First-principles data

## InGaZnO$_{4}$ quenched into the amorphous state at 270 K ps⁻¹, O atom (bonded to 1 In and 2 Ga; 2.64 Å from the defect) at an O vacancy (charge 0; the missing O was bonded to 2 In and 1 Ga; nearest metals Ga at 1.7 Å, In at 2.0 Å, In at 2.5 Å, Zn at 2.9 Å and In at 3.0 Å)
HSE06 on r²SCAN geometries results
remark: such values missed their lab check; a learned potential made the glass
oxygen-17 quadrupolar coupling C_Q: 5.18 MHz

## alpha-quartz SiO2 (space group P3221), C on Si's site next to interstitial Cu, charge 0, spin 1/2, about C2 symmetry, nucleus: C with 2 O at 1.28 Å and 1 Cu at 1.91 Å, part of the defect, 1.91 Å from the atom with the most spin
PBEsol on HSE06 geometries results
carbon-13 contact hyperfine coupling: 386 MHz
b(¹³C) (where A∥ = a + 2b): 17.6 MHz
site spin magnetisation (Voronoi-cell integration): 0.206 electrons